First-principles data

We ran r²SCAN+rVV10 on niobium arsenide (space group P-6m2) and found that its net spin moment is 0.00 μB per atom.
When the CaAu (111) surface (space group Cmcm) is calculated with PBE, the work function Φ is 3.10 eV.
When HgFe12O13Cl12 (space group Pm) is calculated with r²SCAN+U, the ΔH_f is -1.38 eV/atom.
We ran PBE on ScNi4Pd (space group F-43m) and found that its V/N is 13.0 Å^3/atom.